Calculated properties

formula	symmetry	case	functional	remark	result
4H-silicon carbide	P6_3mc	point defect Au_i, 4H polytype, charge +2, spin 1/2, about Cs symmetry, nucleus: Si with 4 C at 1.84 to 1.89 Å, 1.84 Å from the atom with the most spin, mean of 2 alike	PBEsol on HSE06 geometries	-	local spin population from Voronoi analysis 0.010 electrons
amorphous In2O3	-	O atom (bonded to 4 In; 2.84 Å from the defect) at an O vacancy holding two H (charge +2; as one H on metal and a hydroxyl; the missing O was bonded to 3 In; nearest metals In at 2.2 Å, In at 2.3 Å, In at 2.4 Å, In at 3.2 Å and In at 3.2 Å)	r2SCAN	such values missed their lab check; a learned potential made the glass	¹⁷O quadrupole coupling C_Q (eQV_zz/h) -2.31 MHz; quadrupole asymmetry parameter η 0.42
gaseous P(NH2)	-	name: amidophosphorus	binary-encounter-Bethe (BEB) theory on G0W0 levels//ωB97X-D3(BJ)	not checked against measurements; a ground state's spin is unsure	k_ion (Maxwellian electrons, kBT = 2 eV) 4.8e-16 m³/s; k_ion (Maxwellian electrons, kBT = 3 eV) 2.8e-15 m³/s; k_ion (Maxwellian electrons, kBT = 5 eV) 1.4e-14 m³/s; k_ion (Maxwellian electrons, kBT = 10 eV) 5.8e-14 m³/s
H2O2 + Ge(OH)(OGeOH) reaction yielding Ge(OH)(OOH) + Ge(OH)2 in water	-	1 M in pure H2O, no dissociation, no explicit solvent waters	r2SCAN-D4/SMD//B3LYP-D4	checked against only a few measurements	Gibbs free energy change for the reaction at 25 °C -2.1 kJ mol⁻¹
interstitial H in amorphous In-Hf-Zn oxide (In:Hf:Zn = 3:1:2)	-	145-atom sample no. 1	DD-PBE0 + transition-state theory with r2SCAN prefactors	a learned potential made the glass; the activation energy is too high, to judge by measurements on In-Ga-Zn oxides	diffusion activation energy of the defect (charge state +1, 100–400 °C) 1.12 eV; log10 of the pre-exponential factor of the diffusion coefficient in cm²/s, q = +1, from 100 to 400 °C -1.9
hydroxylated wz-ZnO(0001) (5.6 μ-OH nm⁻²)	-	O atom (in C2H5OZn; bonded to C and Zn) of the adsorbed product of the step O-ZnEt* + N2O → O-Zn(OEt)* + N2 (earlier: ZnEt2 binds at O-H and loses Et as C2H6), coverage = 0.92/nm2	r2SCAN+rVV10	the slab has an unscreened polarization field; the product may have lower forms	O-C bond distance 1.40 Å; O-Zn bond distance 1.82 Å; vertical offset Δz from the highest non-H atom of the pre-adsorption surface 2.6 Å
Co replacing W at the (114)[1-10] STGB in C11b WSi2	-	W substitutional site, 0.6 Å off the boundary plane, 1 solute/0.82 nm²	r2SCAN	not checked against measurements	bulk-to-segregation-site energy difference for the solute, substitutional in bulk WSi2 as reference (negative = exothermic segregation) -1.06 eV
isolated slab with 8 metal-atom layers built from bulk ferroelectric Pca21 HfO2 in the (011) orientation	-	polar axis [001], coverage of 4 H2O per 37 Å² on each face, with 1 H⁺ per 37 Å² shifted from the positive face to the negative face	LDA on r2SCAN+rVV10 geometries	not checked against measurements; some molecules are loosely bound and turn easily; sensitive to the arrangement of H	vacuum-level shift on going from the negatively to the positively polarised face 0.70 eV